First-principles data

Formula  Symmetry  Theory  Lowest optical phonon frequency at Γ (imaginary shown as negative) [cm⁻¹]  Orientationally averaged electronic relative permittivity εr,∞  Direction-averaged n(0)  Double refraction (ne − no)
tetragonal YTaO4 (yttrium orthotantalate)  I-4m2  DFT-PBE  -56.76  4.455  2.111  -0.117